First-principles data

We ran optB86b-vdW on r2SCAN geometries on Bi on the B site (Bi_B) in ZrB2 (P6/mmm) (Δμi ≤ 0 and vacancy E_f ≥ 0 as the only bounds on the rich limits, no limits from other compounds) (remark: not checked against measurements; may not be converged with the cell's size) and found that its Bi impurity formation energy in the Zr-rich limit, referenced to bulk Bi is 8.24 eV and its Bi impurity formation energy in the B-rich limit, referenced to bulk Bi is 9.82 eV.
When a Si dangling bond (backed by two Si and one Ge, a centre of the Pb family) near the interface of SiO2 on Si0.75Ge0.25(001) strained to the silicon lattice (0.9 Å into the Si0.75Ge0.25 from interface 1, total charge 0, reaction: Si-H + NH3 → Si-NH2 + H2) is calculated with HSE06 (remark: one path at one site in one model; not checked against measurements), the barrier for the forward reaction is 1.39 eV, the barrier height for the reverse reaction is 1.22 eV and the energy of reaction (final minus initial state) is 0.17 eV.
When the vapor-phase conversion of TiHI3 and SiH4 into TiH2I2 and SiH3I by exchange of ligands is calculated with ωB97M-V//ωB97X-D3(BJ), the Eckart tunnelling factor κ at 100 °C for the highest TS is 1, the Eckart tunnelling factor κ at 200 °C for the highest TS is 1, the Eckart tunnelling factor κ at 300 °C for the highest TS is 1 and the Eckart tunnelling factor κ at 400 °C for the highest TS is 1.
When an In atom (with a share of the trapped electrons; neighbours O at 2.10, 2.10 and 2.19 Å; nearest metal In at 3.02 Å; 1.81 Å from the defect) at an O vacancy (charge 0; the missing O was bonded to 2 In and 2 Zn; nearest metals In at 1.8 Å, In at 1.9 Å, Zn at 2.0 Å, Zn at 2.6 Å and Ga at 3.7 Å) in amorphous In-Ga-Zn-O (In:Ga:Zn = 5:1:6) is calculated with HSE06 on r2SCAN geometries (remark: such values missed their lab check, which had only other elements; a learned potential made the glass), the ¹¹⁵In quadrupole coupling C_Q (eQV_zz/h) is -304 MHz and the electric field gradient asymmetry parameter is 0.44.
When a complex of Li on the Ga site and an O vacancy defect (Li_Ga–Vac_O) in beta-Ga2O3 (C2/m) (charge +2, spin 1, on the Ga site with 4 O at a mean 1.84 Å and the O site with 3 Ga at a mean 1.91 Å, about Cs symmetry, nucleus: Ga with 6 O at 1.94 to 2.12 Å, 3.45 Å from the atom with the most spin, mean of 2 alike) is calculated with HSE06 (remark: the isotropic part lacks core polarization), the isotropic hf interaction constant a of ⁶⁹Ga is -6.19 MHz and the ⁶⁹Ga anisotropic hyperfine parameter b (A∥ = a + 2b) is 0.22 MHz.
When the gas-phase reaction RhF5I + HI → RhF4I2 + HF is calculated with transition-state theory with Eckart tunneling on PW6B95-D3(BJ)//ωB97X-D3(BJ) (remark: the same calculation in ωB97M-V missed its lab check on rates; in ωB97M-V at 300 °C it's limited by collisions, so only an upper bound; spin-contaminated; a ground state's spin is unsure; needs a change of spin, so may be far slower; a far lower saddle may exist; overstated, as the saddle lies below the reactants; a path in another spin may be far faster), the log10 of the high-pressure-limit rate constant (cm³ molecule⁻¹ s⁻¹) at 100 °C on the quartet surface is -9.6, the log10 of the high-pressure-limit rate constant (cm³ molecule⁻¹ s⁻¹) at 200 °C on the quartet surface is -9.6, the log10 of the high-pressure-limit rate constant (cm³ molecule⁻¹ s⁻¹) at 300 °C on the quartet surface is -9.5 and the log10 of the high-pressure-limit rate constant (cm³ molecule⁻¹ s⁻¹) at 400 °C on the quartet surface is -9.5.
When the Ir(acac)(CO)2* → Ir(acac)(CO)* + CO* step on Ir(211) with 7.7 NH per 100 Å² preadsorbed (1.82 nm² cell, acac: acetylacetonate) is calculated with harmonic transition-state theory on optB88-vdW//rev-vdW-DF2 (remark: the same calculation in rev-vdW-DF2 missed its lab check on clean surfaces' barriers; the barrier may be far too high, as the path may not begin at the reactant's lowest pose; the surface itself rearranges; the layer rearranges into a higher form than its reference, and a lower one may exist; may be too fast, as any rise to the separated fragments isn't counted), the common logarithm of the reaction probability per surface collision from the gas phase at 300 °C, layer blocking not included is 0.0.
We ran r2SCAN on r2SCAN+rVV10 geometries on one Ar atom in amorphous Na2Si2O5 (at one cell's lowest site, centred 2.26 Å from the nearest atom of the undisturbed glass, closest contact Ar to Na 2.73 Å) (remark: not checked against measurements; a learned potential made the glass; bonds of the glass change) and found that its E_sol (vs. free gas, < 0 if bound) is 0.26 eV.
When a shorted metal-ferroelectric-metal structure of Pca2_1 Hf0.5Zr0.5O2(001) with O-terminated IrO2(100) as top and bottom electrodes (8 cation planes thick, ordered alloy, rutile IrO2 strained to fit the film, abrupt single-domain model, polarization counted from cubic fluorite, with 1/2 O added and 1/2 H added for each outermost cation at its top interface, polarized away from the top interface) is calculated with LDA on r2SCAN+rVV10 geometries (remark: the same calculation in HSE06 missed its lab check), the electron SBH at the interface on the tail side of the polarization vector is 3.26 eV, the electron injection barrier at the electrode to which the polarization points is 1.23 eV, the φBp at the interface where P points from the electrode into the film is 0.73 eV and the p-type Schottky barrier with polarisation pointing towards the interface is 2.77 eV.
We ran DD-PBE0 on HSE06 geometries on B on N's site next to Be on B's site in h-BN (P63/mmc) (at the measured lattice, charge 0, spin 1/2, about Cs symmetry, nucleus: N with 3 B at 1.49 Å and 1 Be at 1.92 Å, 3.6 Å from the atom with the most spin) and found that its ¹⁴N isotropic hyperfine coupling constant is 2.37 MHz, its nitrogen-14 anisotropic hyperfine parameter (A∥ − a)/2 is 0.56 MHz, its ¹⁴N quadrupole coupling constant e²qQ/h is 0.11 MHz and its atomic spin population (Voronoi partitioning) is 0.008 electrons.
When a complex of Ga on the Ti site and interstitial H (Ga_Ti–H_i) in rutile (TiO2) (in the q = 0 charge state) is calculated with r²SCAN, the Bader partial charge q on one oxygen atom lying 1.1 Å from the defect center is -1.30 e, the Bader partial charge q on one oxygen atom lying 1.7 Å from the defect center is -1.19 e, the Bader partial charge q on one oxygen atom lying 2.2 Å from the defect center is -1.19 e, the Bader partial charge q on one oxygen atom lying 2.4 Å from the defect center is -1.19 e, the Bader partial charge q on one titanium atom lying 2.5 Å from the defect center is 2.34 e and the ⟨q_Bader⟩ over 2 O atoms at 2.7 Å from the defect centre is -1.19 e.
When a shorted metal-ferroelectric-metal structure of Pca2_1 ZrO2(001) with Ti-terminated TiN(111) as top and bottom electrodes (8 cation planes thick, rock-salt TiN strained to fit the film, abrupt single-domain model, polarization counted from cubic fluorite, with 1/2 N added for each outermost cation at its top interface, polarized toward the top interface) is calculated with TASK on r2SCAN+rVV10 geometries (remark: the same calculation in HSE06 missed its lab check), the electron SBH at the interface on the tail side of the polarization vector is 1.09 eV, the electron injection barrier at the electrode to which the polarization points is 0.66 eV, the φBp at the interface where P points from the electrode into the film is 4.04 eV and the p-type Schottky barrier with polarisation pointing towards the interface is 4.47 eV.